Computed values

Q: What does N12 give for a (100)-oriented surface of Ta2Mo (C2/m) (slab thickness = 8.0 Å) (remark: doubtful: it includes the strain energy of another functional's geometry)?
A: The surface formation energy is 3.3 J m⁻².